First-principles data

[DFT-r2SCAN] Cd2PtSSe2 in P-3m1: volume = 20.6 Å³ per atom
[MACE-MPA-0 (machine-learned potential)] Na2Li2TiS2O2 in C2/m, monoclinic: volume = 14.2 Å³ per atom
[PET-OMat-S (machine-learned potential)] K4WO5 in I4, tetragonal, (110) in-plane biaxial strain of +1%: volume = 18.9 Å³ per atom
[DFT-PBEsol] TaWNiAl5 in Pmm2: volume = 14.6 Å³ per atom